SnGeO4 in Pmn2_1, orthorhombic was studied in HSE06@PBE, where its computed electronic band gap equals 2.79 eV. GaAlN2 in P3m1 (+1.5% biaxial strain in the (0001) plane) was studied in revPBE+D3(BJ), where its harmonic mean of the directional hole effective masses equals 0.626 m_0. In the lab, AlP (zincblende, F-43m) at ambient pressure shows an electronic permittivity of 7.6 (300 K) and a refractive index of 3.027 (300 K). zincblende aluminum phosphide in F-43m, cubic (at 6 gigapascals) was studied in r2SCAN+D3(BJ), where its mean electronic dielectric constant ε_∞ equals 7.326, its directionally averaged long-wavelength refractive index equals 2.707 and its n_e − n_o equals 0.000. Within revPBE, a sheet of CrNbSe4 (-1.2% biaxial strain in its plane) is found to have a D(E) averaged from about 0.2 eV below to about 0.2 eV above E_F of 0.252 states/eV per atom, a spin polarisation near the Fermi level of 22.14 % and a maximum local spin moment of 2.824 μB.